Computed values

At the optB88-vdW//rev-vdW-DF2 level, CH3CH2OH* → CH2CH2OH* + H* on Ru(0001) precovered with 5.9 CH3/nm² (surface cell area 1.02 nm²) (remark: the same calculation in rev-vdW-DF2 missed its lab check on clean surfaces' barriers) shows an energy barrier for the surface reaction from the adsorbed initial state of 0.86 eV, a reverse activation barrier from the separately adsorbed products of 1.02 eV and an E_TS − E(gas-phase reactant) of 0.17 eV.